DFT results

monoclinic HfO2 (P2_1/c, monoclinic), Al substituting for Hf complexed with a Cu interstitial defect, charge -1, spin 1/2, about C1 symmetry, nucleus: Cu with 2 O at 1.92 to 1.95 Å, 1 Al at 2.53 Å and 3 Hf at 2.60 to 2.84 Å, part of the defect and with the most spin / PBEsol on HSE06 geometries (remark: not checked against measurements; this charge is never the stable one) / ⁶³Cu quadrupole coupling constant CQ -37.9 MHz
c-BN, Be substituting for B complexed with C substituting for N, in its lowest form at each charge / DD-r²SCAN (remark: the pair may not be bound; not checked against measurements) / isotropic elastic dipole in charge state -2 with the Fermi level at the VBM (positive for lattice expansion) 14.0 eV
hydrogen-terminated silicon (110) surface (one H per topmost atom) after uptake of 2.4 HF per square nanometer, recoil ejection of H from the surface, kick along the outward normal to the H atom, which has 1 H-Si bond to the surface and lies 0.70 Å below the highest atom, 1.25 nm² cell at 0 K / r²SCAN+rVV10 on r²SCAN geometries (remark: the same calculation in r2SCAN missed its lab check on differences between elements' cohesive energies) / neutral H removal energy at frozen geometry 3.65 eV
reaction SiHN(C(CH3)(NCH(CH3)2))(CH(CH3)2)* → SiN(C(CH3)(NCH(CH3)2))(CH(CH3)2)* + H* on Ni/Si-terminated NiSi(010) (axes b < a < c) / harmonic transition-state theory on optB88-vdW//rev-vdW-DF2 (remark: the same calculation in rev-vdW-DF2 missed its lab check on barriers) / log10 of the forward rate constant in s⁻¹ at 200 °C 7.6 / log10 of the forward rate constant in s⁻¹ at 300 °C 8.6 / log10 of the forward rate constant in s⁻¹ at 400 °C 9.3